We ran transition-state theory on HSE06-D3(BJ)//r²SCAN+rVV10 on the reaction [C7H18NO2Si]* + Ru(tmm)(CO)3 → [C7H18NO2Si]Ru(tmm)(CO)2* + CO (Ru(tmm)(CO)3 = tricarbonyl(trimethylenemethane)ruthenium) at a full inhibitor layer of (3-aminopropyl)triethoxysilane (bound by APTES + H* → SiC7H18NO2* + C2H6O; 0.7 per nm²) on methyl-terminated amorphous SiO$_2$ with residual OH (2.8 Si-CH$_3$ and 1.4 OH per nm²), a model of SiOCH (lateral cell area 1.45 nm², under 10 Pa of gas) (remark: not checked against measurements; an unconfirmed saddle; one patch of a glass that a learned potential made; the slab may have a lower form; with estimated vibrations) and found that its log10 of the net rate per site in s⁻¹ at 150 °C, ignoring competing reactions is -16.1, its log10 of the net rate per site in s⁻¹ at 250 °C, ignoring competing reactions is -13.2 and its log10 of the net rate per site in s⁻¹ at 350 °C, ignoring competing reactions is -11.1.
We ran transition-state theory on r²SCAN+rVV10 on H2 adsorbed on Si(100)-(2×1), with one H on each dimer atom, carrying the product of Mo(C6H6)2 → Mo(C6H6)* + C6H6 (1.18 nm² surface unit cell) (remark: not checked against measurements; a bond of the adsorbed molecule is much longer than in the gas; the precursor's own reaction is doubtful) and found that its molecular desorption activation energy from the local Arrhenius slope at 250 °C is 0.69 eV, its lg(A/s⁻¹) for desorption of the undissociated molecule, T = 250 °C is 15.6, its base-10 logarithm of the rate constant for desorption of the intact molecule in s⁻¹ at 150 °C is 7.3, its base-10 logarithm of the rate constant for desorption of the intact molecule in s⁻¹ at 250 °C is 8.9, its base-10 logarithm of the rate constant for desorption of the intact molecule in s⁻¹ at 350 °C is 10.0 and its base-10 logarithm of the rate constant for desorption of the intact molecule in s⁻¹ at 450 °C is 10.7.
We ran r²SCAN+rVV10 on H2O adsorbed on a full inhibitor layer of butylphosphonic acid (bound by BuPO3H2 + OH* → PC4H10O3* + H2O; 3.4 per nm²) on a-MoO$_3$ surface (4.1 OH nm⁻²) representing the native oxide of molybdenum (1.46 nm² surface unit cell) (remark: one patch of a glass that a learned potential made) and found that its Δμ per cell on adsorption (positive for positive end outward) is -0.15 e Å, its ΔE$_{ZPE}$ of adsorption is 0.08 eV and its harmonic-limit adsorption entropy at 250 °C, 1 bar is -132 J/(mol K).
When bis(1-dimethylamino-2-propoxo)nickel adsorbed on clean Ru(0001) (1.57 nm² surface unit cell) is calculated with RPBE//r²SCAN+rVV10 (remark: not checked against measurements; the adsorbed molecule has a nearly broken bond), the molecular E$_{ads}$, negative for exothermic adsorption is 0.21 eV.
We ran r²SCAN+rVV10 on the reaction Ru(chd)(CO)3 → Ru(chd)(CO)2* + CO* (Ru(chd)(CO)3 = tricarbonyl(1,3-cyclohexadiene)ruthenium) at a full inhibitor layer of acetylacetone (enol) (bound by Hacac → C5H7O2* + ½ H2; 2.7 per nm²), less one molecule per cell, on clean Cu(111) (1.48 nm² surface unit cell) (remark: the inhibitors move aside, over an unknown barrier) and found that its net Bader charge of the reacting Ru atom at the TS is 0.67 e and its net Bader charge of the reacting C atom at the TS is 0.69 e.
We ran transition-state theory on optB88-vdW//r²SCAN+rVV10 on H2 adsorbed on disordered RuO2 layer on Ru(0001), with 3.8 OH per nm² (a model of ruthenium's native oxide), carrying the product of O-H* + MoO2Br2 → O-MoO2Br* + HBr (lateral cell area 1.57 nm², under 10 Pa of gas) (remark: not checked against measurements; its electronic state is in doubt; one patch of a glass that a learned potential made) and found that its log₁₀ of the equilibrium fractional surface coverage of the undissociated molecule at 250 °C, reactions excluded is -7.3.
We ran transition-state theory on r²SCAN+rVV10 on the reaction O-H* + Hf(NMe2)4 → O-Hf(NMe2)3* + HNMe2 (Hf(NMe2)4 = tetrakis(dimethylamido)hafnium) at a full inhibitor layer of aniline (bound by aniline + OH* → C6H6N* + H2O; 3.3 per nm²) on hydroxylated hexagonal La$_2$O$_3$(0001) (10.0 OH/nm²) (lateral cell area 1.20 nm², under 10 Pa of gas) (remark: not checked against measurements; a higher saddle may lie on the way; a product has no bond to the surface, and might desorb; a surface atom is drawn up, over an unknown barrier; an unconfirmed saddle; the separated products may be too high; the slab has a lower form; the surface has many forms, and lower ones may exist; with estimated vibrations) and found that its log10 of the net rate per site in s⁻¹ at 150 °C, ignoring competing reactions is -24.7, its log10 of the net rate per site in s⁻¹ at 250 °C, ignoring competing reactions is -21.0 and its log10 of the net rate per site in s⁻¹ at 350 °C, ignoring competing reactions is -18.8.
We ran transition-state theory on HSE06-D3(BJ)//r²SCAN+rVV10 on the reaction O-H* + HfCl4 → O-HfCl3* + HCl at a full inhibitor layer of CF3C2H4SH (bound by CF3C2H4SH + OH* → C3H4SF3* + H2O; 3.3 per nm²), less one molecule per cell, on a-HfO$_2$ (6.7 OH/nm²) (lateral cell area 1.19 nm², under 10 Pa of gas) (remark: not checked against measurements; one patch of a glass that a learned potential made; with estimated vibrations) and found that its Arrhenius activation energy E$_a$ with the adsorbed state as initial state, T = 250 °C is 0.89 eV, its log10(k/s⁻¹) from the adsorbed state at 250 °C is 4.5, its log10(k_−1/s⁻¹) for the reverse step at 250 °C is 11.2, its Arrhenius activation energy for desorption of the gaseous product at 250 °C is 0.16 eV, its log10(k$_{des}$/s⁻¹) of the gaseous product at 250 °C is 12.7 and its log10 of the reactive uptake coefficient at 250 °C is 0.0.
We ran optB88-vdW//r²SCAN+rVV10 on Mo(CO)6 adsorbed on a full inhibitor layer of 1,2,4-triazole (bound by triazole → C2H2N3* + ½ H2; 5.6 per nm²), less one molecule per cell, on pristine (100) surface of TiN (1.78 nm² surface unit cell) (remark: not checked against measurements) and found that its molecular E$_{ads}$, negative for exothermic adsorption is -0.98 eV.
When MoCl5 adsorbed on a full inhibitor layer of FC6H4NH2 (bound by FC6H4NH2 → C6H5NF* + ½ H2; 2.6 per nm²) on clean Mo(110) (1.54 nm² surface unit cell) is calculated with rev-vdW-DF2//r²SCAN+rVV10 (remark: not checked against measurements; the adsorbed precursor is ionized, so this holds only at about one per cell), the molecular E$_{ads}$, negative for exothermic adsorption is -1.51 eV.
When tricarbonyl(cycloheptatriene)molybdenum adsorbed on a full inhibitor layer of pyridine (bound by pyridine → C5H4N* + ½ H2; 4.7 per nm²), less one molecule per cell, on clean W(110) (1.48 nm² surface unit cell) is calculated with transition-state theory on r²SCAN+rVV10 (remark: not checked against measurements; with estimated vibrations), the lg(A/s⁻¹) for desorption of the undissociated molecule, T = 250 °C is 17.9.
When the reaction O-H* + Ru(tmm)(CO)3 → O-Ru(CO)3(tmm·H)* (Ru(tmm)(CO)3 = tricarbonyl(trimethylenemethane)ruthenium) at a full inhibitor layer of aniline (bound by aniline + OH* → C6H6N* + H2O; 4.3 per nm²), less one molecule per cell, on a-InGaZnO$_4$ (6.9 OH/nm²) (1.16 nm² surface unit cell) is calculated with optB88-vdW//r²SCAN+rVV10 (remark: not checked against measurements; one patch of a glass that a learned potential made; the slab has a lower form), the transition-state energy relative to the separated reactants is 1.15 eV, the reaction barrier from the adsorbed state is 2.05 eV and the ΔE‡ shift of the TS level by the inhibitor (inhibited − uninhibited, best site on each) is 1.00 eV.
We ran transition-state theory on rev-vdW-DF2//r²SCAN+rVV10 on the reaction O-H* + Hf(MeCp)2Me(OMe) → O-Hf(MeCp)2Me* + MeOH (Hf(MeCp)2Me(OMe) = methoxo(methyl)bis(methylcyclopentadienyl)hafnium) on amorphous Si$_2$N$_2$O (1.7 NH$_2$/nm², 3.4 OH/nm², 3.4 NH/nm²) (lateral cell area 1.18 nm², under 10 Pa of gas) (remark: this method missed its lab check on sticking probabilities; its edge-sharing tetrahedra may be unusually reactive; one patch of a glass that a learned potential made; the slab has a lower form) and found that its Arrhenius activation energy E$_a$ with the adsorbed state as initial state, T = 250 °C is 0.58 eV, its log10(k/s⁻¹) from the adsorbed state at 250 °C is 5.5 and its log10 of the reactive uptake coefficient at 250 °C is -4.8.
When the reaction [C6H6N]* + HfCl4 → Cl* + [C6H6N]HfCl3 at a full inhibitor layer of aniline (bound by aniline → C6H6N* + ½ H2; 3.0 per nm²) on clean Rh(111) (lateral cell area 0.99 nm², under 10 Pa of gas) is calculated with transition-state theory on rev-vdW-DF2//r²SCAN+rVV10 (remark: not checked against measurements; from a constrained structure, not a true saddle; its electronic state is in doubt; r2SCAN+rVV10's magnetism here may be an artefact; with estimated vibrations), the Arrhenius activation energy E$_a$ with the adsorbed state as initial state, T = 250 °C is 0.42 eV, the log10(k/s⁻¹) from the adsorbed state at 250 °C is 9.0, the log10(k_−1/s⁻¹) for the reverse step at 250 °C is 5.8 and the log10 of the reactive uptake coefficient at 250 °C is -0.4.
We ran transition-state theory on optB88-vdW//r²SCAN+rVV10 on the reaction Ge-H* + Si3H8 → Ge-SiH2(SiH3)* + SiH4 on Si0.5Ge0.5(100)-(2×1), with one H on each dimer atom (1.22 nm² cell, gas at 10 Pa) (remark: r2SCAN+rVV10 missed its lab check on sticking probabilities; one random arrangement of the alloy; with estimated vibrations) and found that its log10 of the net rate per site in s⁻¹ at 150 °C, ignoring competing reactions is -16.4, its log10 of the net rate per site in s⁻¹ at 250 °C, ignoring competing reactions is -13.3, its log10 of the net rate per site in s⁻¹ at 350 °C, ignoring competing reactions is -11.2 and its log10 of the net rate per site in s⁻¹ at 450 °C, ignoring competing reactions is -9.7.
We ran transition-state theory on rev-vdW-DF2//r²SCAN+rVV10 on MoO2Cl2 adsorbed on bare WC(0001), ending in W (0.88 nm² cell, gas at 10 Pa) (remark: not checked against measurements; a bond of the adsorbed molecule is much longer than in the gas; a lower, reacted state exists; a structure isn't fully relaxed) and found that its log₁₀ of the equilibrium fractional surface coverage of the undissociated molecule at 250 °C, reactions excluded is 0.0.
When trichloro(cyclopentadienyl)hafnium adsorbed on clean Co(0001) (lateral cell area 0.84 nm², under 10 Pa of gas) is calculated with transition-state theory on optB88-vdW//r²SCAN+rVV10 (remark: not checked against measurements), the log₁₀ of the equilibrium fractional surface coverage of the undissociated molecule at 250 °C, reactions excluded is 0.0.
We ran transition-state theory on HSE06-D3(BJ)//r²SCAN+rVV10 on the reaction O-H* + HfCl4 → O-HfCl3* + HCl at a full inhibitor layer of (dimethylamino)trimethylsilane (bound by SiMe3(NMe2) + H* → SiC3H9* + C2H7N; 2.8 per nm²), less one molecule per cell, on hydroxylated wurtzite ZnO(0001), with 5.6 bridging OH per nm² (1.44 nm² cell, gas at 10 Pa) (remark: not checked against measurements; from a constrained structure, not a true saddle; the polar slab has an unscreened field; the products lie above the transition state; with estimated vibrations) and found that its Arrhenius activation energy E$_a$ with the adsorbed state as initial state, T = 250 °C is 0.91 eV, its log10(k/s⁻¹) from the adsorbed state at 250 °C is 4.3 and its log10 of the reactive uptake coefficient at 250 °C is 0.0.
We ran rev-vdW-DF2//r²SCAN+rVV10 on tetrakis(dimethylamido)hafnium adsorbed on a full inhibitor layer of aniline (bound by aniline → C6H6N* + H*; 2.7 per nm²) on pristine NiSi(010) in the Pnma setting, where b is the smallest lattice parameter (1.13 nm² surface unit cell) (remark: not checked against measurements; the slab has a lower form) and found that its molecular E$_{ads}$, negative for exothermic adsorption is -0.93 eV.
We ran transition-state theory on r²SCAN+rVV10 on the reaction Ru(tmm)(CO)3 → C7H5O3Ru* + H* (by C-H scission, on the surface's metal atoms; Ru(tmm)(CO)3 = tricarbonyl(trimethylenemethane)ruthenium) on bare tetragonal W$_2$N(001) (β-Mo$_2$N structure type) (lateral cell area 1.46 nm², under 10 Pa of gas) (remark: this method missed its lab check on sticking probabilities; its electronic state is in doubt; the slab has a lower form) and found that its log10(k_−1/s⁻¹) for the reverse step at 250 °C is 4.3.
We ran transition-state theory on rev-vdW-DF2//r²SCAN+rVV10 (no better than guessing on published processes) on the initial uptake of Mo(CO)6 with no inhibitor on clean Mo(110) vs. GaN(0001) with 75% of the top-layer Ga atoms capped by OH and the other 25% by H$_2$O (precursor pressure of 10 Pa) (remark: this method missed its lab check on sticking probabilities; first steps on ideal surfaces, not a film's selectivity; the slab has a lower form; this approach missed its lab check on selectivity; uptake on Mo(110) may be too high) and found that its log10[uptake rate on Mo(110) / uptake rate on GaN] at 150 °C is 18.3, its log10[uptake rate on Mo(110) / uptake rate on GaN] at 250 °C is 15.5 and its log10[uptake rate on Mo(110) / uptake rate on GaN] at 350 °C is 13.6.
We ran transition-state theory on optB88-vdW//r²SCAN+rVV10 on the reaction Hf(NMe2)4 → C8H23HfN4* + H* (by C-H scission; Hf(NMe2)4 = tetrakis(dimethylamido)hafnium) at a full inhibitor layer of pyridine (bound by pyridine → C5H4N* + H*; 3.8 per nm²), less one molecule per cell, on clean C54-TiSi$_2$(001) surface (lateral cell area 1.57 nm², under 10 Pa of gas) (remark: not checked against measurements; assumes that the H is carried off; from a constrained structure, not a true saddle; its electronic state is in doubt; the slab has a lower form; with estimated vibrations) and found that its log10 of the net rate per site in s⁻¹ at 150 °C, ignoring competing reactions is -14.1, its log10 of the net rate per site in s⁻¹ at 250 °C, ignoring competing reactions is -12.8 and its log10 of the net rate per site in s⁻¹ at 350 °C, ignoring competing reactions is -11.9.
We ran transition-state theory on optB88-vdW//r²SCAN+rVV10 on the reaction O-H* + MoO2(acac)2 → O-MoO2(acac)* + Hacac (MoO2(acac)2 = bis(acetylacetonato)dioxomolybdenum) at a full inhibitor layer of acetylacetone (enol) (bound by Hacac + OH* → C5H7O2* + H2O; 3.6 per nm²), less one molecule per cell, on amorphous Al2O3 with 7.2 OH per nm² (1.11 nm² cell, gas at 10 Pa) (remark: not checked against measurements; crowded by its periodic images; from a constrained structure, not a true saddle; one patch of a glass that a learned potential made; the inhibitors move aside, over an unknown barrier; the slab has a lower form; the top may be a constrained point on the way into the layer; with estimated vibrations) and found that its log10 of the net rate per site in s⁻¹ at 150 °C, ignoring competing reactions is -3.9, its log10 of the net rate per site in s⁻¹ at 250 °C, ignoring competing reactions is -3.3 and its log10 of the net rate per site in s⁻¹ at 350 °C, ignoring competing reactions is -3.5.